Crystal	Space group	Functional	Result
LaPd2Al8	C2/m	r2SCAN meta-GGA	Drude plasma frequency 4.02 eV; root-mean-square Fermi velocity 7.71 ×10⁵ m/s; ρ_0 × λ 24.8 ×10⁻¹⁶ Ω m²; lowest free-carrier plasma energy 3.69 eV; Drude plasma energy (maximum over directions) 4.28 eV; electrical resistivity times electron mean free path (ρ·λ) for transport along the best axis 22.5 ×10⁻¹⁶ Ω m²
Hf₃AuCN	P3̄m1, trigonal	r2SCAN meta-GGA	per-atom electron population of the occupied N(2p) states 4.1; centre of gravity of the occupied N 2p states with respect to the Fermi energy -5.83 eV